TaCuTe5 [Cmcm] was studied in r²SCAN (remark: doubtful), where its near-Fermi-level density of states (DOS, window half-width ≈ 0.4 eV) equals 0.393 states/eV per atom. Ni5RuAl6 [Cmmm] was studied in GGA-PBEsol, where its near-Fermi-level density of states (DOS, window half-width ≈ 0.4 eV) equals 0.470 states/eV per atom, its shear modulus (VRH average) equals 60.53 GPa, its polycrystalline Young's modulus (Hill) equals 163.3 GPa, its Hill-averaged Poisson ratio equals 0.349, its longitudinal acoustic velocity (polycrystalline average) equals 6.372 km/s and its isotropic aggregate V_S equals 3.071 km/s. tongbaite (trichromium dicarbide) (pressure: 4.5 GPa) was studied in OFR2, where its near-Fermi-level density of states (DOS, window half-width ≈ 0.4 eV) equals 0.680 states/eV per atom. ordered Sn1.5Si1.5C4 [R3m] (pressure: 1.5 GPa) was studied in GAM, where its near-Fermi-level density of states (DOS, window half-width ≈ 0.4 eV) equals 0.034 states/eV per atom. Ti5CrMn6 [Immm] (uniaxially strained by +3% along [010], zero transverse strain) was studied in GGA-PBEsol, where its near-Fermi-level density of states (DOS, window half-width ≈ 0.4 eV) equals 0.984 states/eV per atom, its strain energy equals 12.52 meV per atom and its uniaxial stress σ (positive in tension) equals 10.57 GPa. Zr4Ir4FeCoNi2Al4 [I-42m] (+3% (001) biaxial strain) was studied in GGA-PBEsol, where its near-Fermi-level density of states (DOS, window half-width ≈ 0.4 eV) equals 0.549 states/eV per atom, its spin polarisation near the Fermi level equals 12.63 %, its strain energy equals 12.24 meV per atom and its avg. in-plane stress (+ = tension) equals 5.210 GPa. Within AM05, WCoGe [Pnma] is found to have a near-Fermi-level density of states (DOS, window half-width ≈ 0.4 eV) of 0.696 states/eV per atom. In the lab, unstrained CrN (NaCl type) shows an ordered moment of 2.4 μB (for Cr, low temperature, neutron diffraction). CrN [I4/mmm] (-1% uniaxial strain along [100]) was studied in r²SCAN, where its near-Fermi-level density of states (DOS, window half-width ≈ 0.4 eV) equals 0.102 states/eV per atom, its max. atomic spin moment m_s equals 2.521 μB, its strain energy equals 1.642 meV per atom and its uniaxial stress σ (positive in tension) equals -5.172 GPa. Mn3IrRhTe8 [Cm] (pressure: 4 GPa) was studied in LDA, where its near-Fermi-level density of states (DOS, window half-width ≈ 0.4 eV) equals 0.725 states/eV per atom, its spin polarisation near the Fermi level equals -10.61 % and its max. atomic spin moment m_s equals 2.833 μB. Within GGA-PBEsol, Sr3Ag2Zn2P4 [P-3m1] (-1.2% (10-10) biaxial strain) is found to have a near-Fermi-level density of states (DOS, window half-width ≈ 0.4 eV) of 0.100 states/eV per atom, a strain energy of 2.680 meV per atom and an avg. in-plane stress (+ = tension) of -1.608 GPa. Within mBEEF, ordered Ta0.5Nb0.5SiP [Pm] (cell parameters taken from TaNbAs2P2) (remark: doubtful: a control may not isolate what it is meant to, or may not be quite as described) is found to have a near-Fermi-level density of states (DOS, window half-width ≈ 0.4 eV) of 0.446 states/eV per atom. Within HISS, NpAlGa [P3m1] is found to have a near-Fermi-level density of states (DOS, window half-width ≈ 0.4 eV) of 0.461 states/eV per atom, a spin polarisation near the Fermi level of 14.26 % and a max. atomic spin moment m_s of 3.796 μB. Within GGA-PBEsol, CuMoSe4 [P-1] is found to have a near-Fermi-level density of states (DOS, window half-width ≈ 0.4 eV) of 0.522 states/eV per atom. Pd2AsTe3 [P-3m1] was studied in rev-vdW-DF2, where its near-Fermi-level density of states (DOS, window half-width ≈ 0.4 eV) equals 0.463 states/eV per atom. Within GGA-PBEsol, NiAuCuIn [F-43m] is found to have a near-Fermi-level density of states (DOS, window half-width ≈ 0.4 eV) of 0.436 states/eV per atom. Within LDA, ZrMn6GaGe5 [P-6m2] is found to have a near-Fermi-level density of states (DOS, window half-width ≈ 0.4 eV) of 0.583 states/eV per atom, a spin polarisation near the Fermi level of 21.38 % and a max. atomic spin moment m_s of 2.178 μB. Within LDA, Y5O7 [C2/m] (+4.5% [010] uniaxial strain) is found to have a near-Fermi-level density of states (DOS, window half-width ≈ 0.4 eV) of 0.173 states/eV per atom. Within r2SCAN+rVV10, ZrTi3Co2Ni2Ge4 [Pm] (at 3 GPa) is found to have a near-Fermi-level density of states (DOS, window half-width ≈ 0.4 eV) of 0.672 states/eV per atom. Within r²SCAN, VHfS4 [I-4] (ferromagnetic (001) sheets with alternating magnetization) (remark: doubtful: the average over energy may be far from the value at the Fermi level itself, and can even change the other way) is found to have a near-Fermi-level density of states (DOS, window half-width ≈ 0.4 eV) of 0.278 states/eV per atom. Within r²SCAN, Ir4Mn [C2/m] (pressure: 2 GPa) is found to have a near-Fermi-level density of states (DOS, window half-width ≈ 0.4 eV) of 0.793 states/eV per atom and a max. atomic spin moment m_s of 3.528 μB. Within r²SCAN, pyrochlore bismuth iridate (-0.75% (111) biaxial strain) is found to have a near-Fermi-level density of states (DOS, window half-width ≈ 0.4 eV) of 0.331 states/eV per atom, a strain energy of 1.636 meV per atom and an avg. in-plane stress (+ = tension) of -2.594 GPa. Ag3Rh3Ir6Al4 [Cm] (at 4 GPa) was studied in GGA-PBEsol, where its near-Fermi-level density of states (DOS, window half-width ≈ 0.4 eV) equals 0.844 states/eV per atom. Within r²SCAN, Pd7Ni2Sn2Sb [P-3m1] is found to have a near-Fermi-level density of states (DOS, window half-width ≈ 0.4 eV) of 0.507 states/eV per atom. La2Y2PtCu3 [Pmm2] (Pmm2 site ordering, fraction of unlike pairs = 75%) was studied in BEEF-vdW, where its near-Fermi-level density of states (DOS, window half-width ≈ 0.4 eV) equals 0.909 states/eV per atom.